DFT results

We ran r2SCAN+SOC on CdMg2Zn2Se5 in R3m (remark: doubtful: it includes the strain energy of another functional's geometry) and found that its ΔHf is -1.1 eV atom⁻¹.
When Ta2Ti3CN4 in P-6m2 is calculated with HSE06 (remark: doubtful: it includes the strain energy of another functional's geometry), the ΔHf is -1.2 eV atom⁻¹.
We ran PET-MAD-S 1.6 (machine-learned potential) on Cs2TeI4Cl2 in I4/mmm and found that its ΔHf is -1.2 eV atom⁻¹.
When RbRhTe2 in P-3m1 is calculated with LDA (remark: doubtful: it includes the strain energy of another functional's geometry), the ΔHf is -0.6 eV atom⁻¹.
We ran PBEsol on Mg2HgZn2Te5 in R3m and found that its ΔHf is -0.5 eV atom⁻¹.
When TiNb3S5Se3 in P3m1 is calculated with PBEsol (remark: doubtful: it includes the strain energy of another functional's geometry), the ΔHf is -1.1 eV atom⁻¹.
When SrYCuSe3 in Cmcm is calculated with PET-MAD-S 1.6 (machine-learned potential), the ΔHf is -1.8 eV atom⁻¹.
We ran PET-OMat-S (machine-learned potential) on ordered Si0.125Ge0.875 in R3 and found that its ΔHf is 0.1 eV atom⁻¹.
We ran RPA@r2SCAN on PbCdSe2 in R3m and found that its ΔHf is -0.6 eV atom⁻¹.
We ran PBEsol on Rb2H2Te in C2/c and found that its ΔHf is -0.6 eV atom⁻¹.
When YAg2GaSi in Cmcm is calculated with HSE06, the ΔHf is -0.4 eV atom⁻¹.
We ran AM05 on SrIr2As2 in I4/mmm and found that its ΔHf is -0.6 eV atom⁻¹.